Within r2SCAN with spin–orbit coupling, holes in the valence band of trigonal As2 Be2 Ca1 (P-3m1, #164) (remark: The undoped crystal's own electrons and holes change the coefficient by 10 μV/K or more up to 10¹⁸ per cm³ at 900 K, and the second set's often at heavier doping and lower temperature too. Those values hang on the gap, and on giving electrons and holes the same relaxation time. r2SCAN usually makes a gap too narrow. HSE06 gives these bands a gap of 1.14 eV) is found to have a 300 K Seebeck coefficient when doped to 1e+18 carriers per cubic centimeter of 333 uV/K, a 300 K Seebeck coefficient when doped to 1e+19 carriers per cubic centimeter of 160 uV/K and a 300 K Seebeck coefficient when doped to 1e+20 carriers per cubic centimeter of 73 uV/K.
Conduction electrons in monoclinic Al2 O3 (C2/m, #12) was studied in r2SCAN with spin–orbit coupling, where its maximum S²σ/τ at 300 K equals 2.6 ×10¹⁰ W/(m K² s), its maximum S²σ/τ at 600 K equals 7.2 ×10¹⁰ W/(m K² s) and its maximum S²σ/τ at 900 K equals 12 ×10¹⁰ W/(m K² s).
Within r2SCAN, Y3ScO6 (Cmc21) is found to have a maximum squared thickness-shear coupling factor of 1.9 %, a maximum effective transverse piezoelectric stress constant of a clamped thin film of 0.54 C/m2 and an energy-harvesting figure of merit FOM_max of 2.2 GPa.
Holes in the valence band of monoclinic Mg1 P1 S1 Se2 (C2/m, #12) was studied in r2SCAN with spin–orbit coupling, where its 900 K Seebeck coefficient when doped to 1e+18 carriers per cubic centimeter equals 707 uV/K, its 900 K Seebeck coefficient when doped to 1e+19 carriers per cubic centimeter equals 509 uV/K, its 900 K Seebeck coefficient when doped to 1e+20 carriers per cubic centimeter equals 312 uV/K and its 900 K Seebeck coefficient when doped to 1e+21 carriers per cubic centimeter equals 125 uV/K.
monoclinic ordered HgGeAs0.5P1.5 (C2, #5) was studied in r2SCAN, where its Hg phonon band center equals 62 cm⁻¹, its Ge phonon band center equals 187 cm⁻¹, its As phonon band center equals 178 cm⁻¹ and its P phonon band center equals 291 cm⁻¹.
2H-LaBr2 (P6_3/mmc, #194) was studied in r2SCAN+rVV10, where its ΔEf equals -2.06 eV/atom.
Within r2SCAN+U, monoclinic C2 Co3 O10 Se2 (C2/m, #12) is found to have a root-mean-square displacement of Co along one axis at 298 K of 0.090 angstrom, a root-mean-square displacement of C along one axis at 298 K of 0.093 angstrom, a root-mean-square displacement of Se along one axis at 298 K of 0.087 angstrom and a root-mean-square displacement of O along one axis at 298 K of 0.106 angstrom.
Within r2SCAN+U, NiPtGeO6 (P-31c) (remark: without LO-TO splitting) is found to have a maximum zone-center phonon frequency (no LO-TO splitting) of 668 cm⁻¹.
claudetite (As2O3) (P2_1/c, #14) was studied in r2SCAN and r2SCAN+rVV10, where its ε(0) equals 7.3. In the lab, As2O3 (senarmontite type, Fd-3m) shows a static permittivity of 3.3.
Holes in the valence band of triclinic Ag2 Ba1 Ge1 S3 Se1 (P1, #1) was studied in r2SCAN with spin–orbit coupling (remark: The undoped crystal's own electrons and holes change the coefficient by 10 μV/K or more up to 10¹⁸ per cm³ at 900 K, and the second set's often at heavier doping and lower temperature too. Those values hang on the gap, and on giving electrons and holes the same relaxation time. r2SCAN usually makes a gap too narrow. HSE06 gives these bands a gap of 1.46 eV), where its maximum S²σ/τ at 300 K equals 2.9 ×10¹⁰ W/(m K² s), its maximum S²σ/τ at 600 K equals 7.9 ×10¹⁰ W/(m K² s) and its maximum S²σ/τ at 900 K equals 14 ×10¹⁰ W/(m K² s).
Within r2SCAN, tetragonal F6 Li2 Sn1 (P4_2/mnm, #136) is found to have a Fröhlich coupling constant α for electrons of 4.25, an electron polaron binding energy Ep of 276 meV, an effective mass of the electron polaron of 2.2 m_0, a dimensionless Fröhlich hole–phonon coupling constant of 8.74 and an average LO phonon energy of 61 meV.
Holes in the valence band of monoclinic P2 Se6 Sn2 (P2_1/c, #14) was studied in HSE06 with spin–orbit coupling, where its 300 K Seebeck coefficient when doped to 1e+18 carriers per cubic centimeter equals 548 uV/K, its 300 K Seebeck coefficient when doped to 1e+19 carriers per cubic centimeter equals 351 uV/K, its 300 K Seebeck coefficient when doped to 1e+20 carriers per cubic centimeter equals 167 uV/K and its 300 K Seebeck coefficient when doped to 1e+21 carriers per cubic centimeter equals 61 uV/K.